Simulation summary

Crystal	System	Functional	Remark	out-of-plane distance of the mass center from the middle plane of the sheet [angstrom]	Lateral offset d∥ of the centre of mass relative to the defect centre [angstrom]	Angle between the line from the molecule's S to the mean of its H and the normal that points away from the sheet [degrees]	Bader net charge Q_mol on the molecule [e]	d_min(H_mol–N_sheet) [angstrom]	Longest S-H bond length in the molecule [Å]
one H2S molecule on free-standing graphene with a six-atom hole (one ring) whose 6 rim atoms are replaced by N	in its physisorption well on the way in	r2SCAN+rVV10	the molecule can also react with the sheet	2.22	0.01	180	0.00	2.30	1.348